Simulation summary

With r2SCAN-L, we obtain for the barium manganese chromium oxide Ba2MnCrO6 (Fm-3m, No. 225) (10 GPa) a magnetic moment of 0.50 μ_B/atom.
Calculations on the V-Cr-Fe compound VCrFe (P4/nmm, No. 129) with TM (remark: doubtful) yield a magnetic moment of 0.48 μ_B/atom.
With DFT (PBEsol), we obtain for the Fe-Ni-In-Ga compound Fe4Ni8In3Ga (Pm-3m, No. 221) a magnetic moment of 0.86 μ_B/atom.
Calculations on Hf2SSe5V (Cm, No. 8) with r2SCAN+D3(BJ) yield a magnetic moment of 0.13 μ_B/atom.
Calculations on iridium tetrafluoride (Fdd2, No. 43) with r2SCAN meta-GGA yield a magnetic moment of 0.20 μ_B/atom.
Calculations on the Mn-Ag compound MnAg2 (C2/m, No. 12) with mBEEF yield a magnetic moment of 0.00 μ_B/atom.
With HSE03, we obtain for strontium nickel niobate (P-3m1, No. 164) a magnetic moment of 0.13 μ_B/atom.
Calculations on UBi (Pm-3m) with HSE03 yield a magnetic moment of 1.60 μ_B/atom.
With SCAN, we obtain for the potassium manganese vanadium fluoride KMnVF6 (P312, No. 149) a magnetic moment of 0.78 μ_B/atom.
With DFT (PBEsol), we obtain for the Mn-Fe-Ni compound MnFe8Ni3 (Pmmm, No. 47) a magnetic moment of 2.08 μ_B/atom.
Calculations on the U-Pt compound UPt (Cmcm, No. 63) ((001) biaxial strain, ε = +2.4%) with DFT (PBEsol) (remark: doubtful: a label or description may not fit the structure that was computed) yield a magnetic moment of 0.54 μ_B/atom. When unstrained UPt (CrB type, Cmcm) is measured, the saturation moment per atom is 0.1 μB (approximate, magnetization).
Calculations on nickel molybdate (Cmcm, No. 63) (AFM ↑↑↓↓) with Hartree-Fock yield a magnetic moment of 0.00 μ_B/atom.
Calculations on B2 cobalt monosilicide ((001) biaxial strain, ε = -1.5%) with r2SCAN meta-GGA yield a magnetic moment of 0.43 μ_B/atom.
With HSE06 hybrid DFT, we obtain for Na2Cu2CrTe4 (C2/m) a magnetic moment of 0.32 μ_B/atom.
With r2SCAN meta-GGA, we obtain for the Ta-Co compound TaCo2 (Fd-3m, No. 227) a magnetic moment of 1.04 μ_B/atom.
Calculations on the calcium nickel oxide CaNiO2 (P4/mmm, No. 123) (12 GPa) with r2SCAN-L yield a magnetic moment of 0.05 μ_B/atom.
With r2SCAN meta-GGA, we obtain for the yttrium titanium aluminum oxide Y3TiAl2O9 (P-3m1, No. 164) (constrained to the La3TiAl2O9 lattice) a magnetic moment of 0.05 μ_B/atom.
With HSEsol, we obtain for NiAlCl6 (C2/m) (+3% biaxial strain in the (100) plane) a magnetic moment of 0.12 μ_B/atom.
With SCAN, we obtain for Ba2CoB2O6 (R-3m) a magnetic moment of 0.27 μ_B/atom.
Calculations on the copper oxide Cu4O3 (I4_1/amd, No. 141) ((110) biaxial strain, ε = -1.6%) with HISS yield a magnetic moment of 0.29 μ_B/atom.
Calculations on cubic cobalt(II) oxide (Fm-3m, No. 225) ((110) plane strained biaxially by +1.6%, remaining dimensions unchanged) with SOGGA (remark: not the ground state) yield a magnetic moment of 1.42 μ_B/atom.
With r2SCAN meta-GGA, we obtain for the rhodium silver fluoride RhAgF6 (R-3, No. 148) a magnetic moment of 0.25 μ_B/atom.
Calculations on As2BaMn2O (P4/mmm, No. 123) (parallel spins) with HSE06 hybrid DFT yield a magnetic moment of 1.49 μ_B/atom.
Calculations on the Ta-Co-Ag compound Ta4Co7Ag (R-3m, No. 166) (-1% strain applied along the [1-100] axis) with HSEsol yield a magnetic moment of 1.34 μ_B/atom.
With DFT (PBEsol), we obtain for GeNiPrRhSb (P4/nmm, No. 129) (constrained to the PrRhNiSnSb lattice) a magnetic moment of 0.47 μ_B/atom.
Calculations on RbIrSbO6 (P312) with N12 yield a magnetic moment of 0.30 μ_B/atom.
With PBE+U, we obtain for the barium gadolinium molybdenum oxide Ba2GdMoO6 (P-1, No. 2) a magnetic moment of 0.00 μ_B/atom.
With HSE06 hybrid DFT, we obtain for the manganese ruthenium phosphide MnRuP (P-62m, No. 189) (remark: not the ground state) a magnetic moment of 1.38 μ_B/atom.
With r2SCAN meta-GGA, we obtain for the Cr-Au compound Cr3Au5 (Cmmm, No. 65) (remark: not the ground state) a magnetic moment of 1.60 μ_B/atom.
Calculations on the Fe-Co-Ga compound FeCo2Ga (Fm-3m, No. 225) with HISS yield a magnetic moment of 1.65 μ_B/atom. In the lab, FeCo2Ga (Fm-3m) shows a saturation moment per atom of 1.3 μB (low temperature compared to Tc, SQUID magnetometry).
With DFT (PBEsol), we obtain for the Co-Cu-Al compound Co4Cu3Al (Cm, No. 8) a magnetic moment of 0.64 μ_B/atom.
With HSE03, we obtain for the Fe-Co-Ni compound FeCoNi3 (Imm2, No. 44) a magnetic moment of 1.44 μ_B/atom.